First-principles data

crystal; space group; system; method; greatest distance moved by any host atom [Å]
BaSr3; Fm-3m; neutral Ba interstitial, 32-atom cell; r²SCAN; 1.605
Ge3 Pt8 Si5; Pm; neutral interstitial N, 32-atom cell; r²SCAN; 0.360